Simulation summary

- 2H-SiC, initially wurtzite: PET-MAD-S 1.6 (machine-learned potential) relative energy vs. the R3m polymorph 9.05 meV per atom
- WReSeTe3 (Pm): PBE+D3(BJ) DOS within ~0.4 eV of EF 0.370 states/eV per atom
- CdZn3O4 (Cm), +2.4% biaxial strain in the (001) plane: PBEsol+D3 strain energy 5.232 meV per atom, average in-plane normal stress (+ tensile, − compressive) 2.770 GPa
- In3P2As (Imm2): PBE lowest q = 0 optical phonon frequency ν_opt (minus sign if imaginary) 55.99 cm⁻¹
- ordered Hf0.5Zr0.5Se2 (Pmmn): PBE mean atomic volume 24.1 Å3/atom
- LaNiZn (P-62m): PBE mean atomic volume 20.2 Å3/atom
- NbSi3C2Ge2 (P3m1): rev-vdW-DF2 theoretical density 4.779 g cm⁻³, mean distance to the closest neighbouring atom 2.141 Å, unit-cell edge length a 3.016 Å, unit-cell parameter c 15.29 Å, d_avg (Nb site to first-shell neighbours) 2.113 Å
- TaNbCN (Pmm2): rVV10 DOS within ~0.2 eV of EF 0.550 states/eV per atom